compound & space group & functional & remark & formation enthalpy [eV/atom] \\
\hline
NaLiCoF4 & P4122, #91 & PBE+U & - & -2.77 \\
PtP2 & P-3m1 & LDA & doubtful: it includes the strain energy of another functional's geometry & -0.29 \\